First-principles data

[harmonic transition-state theory on rev-vdW-DF2] reaction Ir(EtCp)(chd)* → Ir(chd)* + (EtCp)* on Ir(111) precovered with 3.7 NH per nm², 1.61 nm² cell, chd: 1,3-cyclohexadiene (remark: this method missed its lab check on clean surfaces' barriers; the layer has a lower arrangement that the search missed; the search may have missed a lower arrangement of the layer; DFT didn't follow the whole path; the saddle is mainly another motion than the bond's breaking; may be too fast, as any rise to the separated fragments isn't counted): log10 of the forward rate constant in s⁻¹ (200 °C) = 1.5, log10 of the forward rate constant in s⁻¹ (300 °C) = 3.3, log10 of the forward rate constant in s⁻¹ (400 °C) = 4.6
[harmonic transition-state theory on RPBE//rev-vdW-DF2] Rh(hfac)* → Rh* + hfac* over Rh(100), hfac being hexafluoroacetylacetonate, hfac: hexafluoroacetylacetonate (remark: a bond is so stretched that an adsorbate may be little more than its pieces): log10 of the forward rate constant in s⁻¹ (200 °C) = 8.2, log10 of the forward rate constant in s⁻¹ (300 °C) = 8.9, log10 of the forward rate constant in s⁻¹ (400 °C) = 9.4
[harmonic transition-state theory on RPBE//rev-vdW-DF2] the reaction Mo(CH2CHCH2)Cp(CO)2* → Mo(cyclo[CCHCHCHCH])(CH2CHCH2)(CO)2* + H* on Mo(321) precovered with 10.8 O per nm², 1.67 nm² cell (remark: an adsorbed state may be short-lived; it may split as it lands; the barrier may be far too high, as the path may not begin at the reactant's lowest pose; may be too fast, as any rise to the separated fragments isn't counted; the reactant is unbound in this method, so this means little): log10 of the forward rate constant in s⁻¹ (200 °C) = -14.3, log10 of the forward rate constant in s⁻¹ (300 °C) = -10.0, log10 of the forward rate constant in s⁻¹ (400 °C) = -7.0